DFT results

Crystal  Symmetry  Theory  Result
Rb4NaTl3I8  No. 166  r²SCAN+rVV10  dNN(Na–I) 3.35 Å; dNN(Tl–I) 3.49 Å; dNN(Rb–I) 3.59 Å
Ni2InSn  No. 25  r2SCAN  real part of the dielectric function at 633 nm -6.2; imaginary dielectric function ε2(633 nm) 11
Ca2YWO6  No. 14  r²SCAN+U  EFG tensor eigenvalue Vzz for Ca -3.04 ×10²¹ V/m²; (Vxx − Vyy)/Vzz at the Ca site 0.53; Ca quadrupolar coupling magnitude 3.00 MHz; Ca NQR frequency ν_NQR (highest line) 0.623 MHz; EFG tensor eigenvalue Vzz for Y 4.83 ×10²¹ V/m²; (Vxx − Vyy)/Vzz at the Y site 0.75
SrCu2Zn  No. 160  r2SCAN  E_form -0.14 eV per atom
Hf4InSnC2  P-6m2  r2SCAN  dNN(Hf–C) 2.27 Å; dNN(Hf–Sn) 3.07 Å; dNN(Hf–In) 3.12 Å
KDySiSe4  No. 4  r²SCAN+rVV10 shifted to the HSE06 gap  n(589 nm) nearly ⊥ ab 2.37; refractive index nb at 589 nm 2.45; n(589 nm) at 4° from the a axis 2.51
TlUBr6  Cc  HSE06  computed direct band gap 2.85 eV
Ba2YAg3Bi4  P-4m2  r²SCAN+rVV10  Bi 6s PDOS per atom integrated over occupied states 1.8; centroid of the occupied Bi 6s PDOS (EF = 0) -11.46 eV; Bi 6p PDOS per atom integrated over occupied states 4.0; centroid of the occupied Bi 6p PDOS (EF = 0) -2.96 eV
NiP2S6  No. 5  r²SCAN + SOC  valence-band spin splitting Δv 8 meV; spin-splitting energy ΔE (CB) 11 meV
Na3ZnIn3Cl8  No. 166  r²SCAN+rVV10  formation energy relative to the convex hull 67 meV per atom; cohesive energy per atom 3.05 eV per atom; crystallographic density Dx 3.17 g cm⁻³
AgSe4  P21/c  r²SCAN+rVV10  Fermi-level density of states 0.23 per eV per atom
Fischer's salt (K3Co(NO2)6)  -  r²SCAN+U  dNN(N–O) 1.24 Å; dNN(Co–N) 1.94 Å; dNN(K–O) 2.87 Å
Sc3MnSi3  No. 12  r2SCAN  atomic volume 17.4 Å³ per atom
Cr4OF11  No. 1  r²SCAN+U  dNN(Cr–O) 1.79 Å; dNN(Cr–F) 1.90 Å
Ti3WMn2  No. 123  r2SCAN  ħω_p (intraband, unscreened) 3.75 eV; lowest unscreened intraband plasma energy over electric-field directions 1.58 eV; lowest plasmon excitation energy 14.62 eV; solar absorptance αs (opaque) 41 %; daylight transmittance of a 10 nm film 26 %; width of the hyperbolic region 0.00 eV
CuZn2Ta2O8  No. 15  r²SCAN shifted to the HSE06 gap  direct absorption edge (α = 1 μm⁻¹) 3.41 eV; computed optical absorption onset relative to Eg 0.03 eV; direct absorption edge (α = 10 μm⁻¹) 4.82 eV; direct contribution to the absorption coefficient at 589 nm 0.00 per μm; ideal solar conversion efficiency of a 0.5 micron thick PV cell without phonon-assisted absorption 1.3 %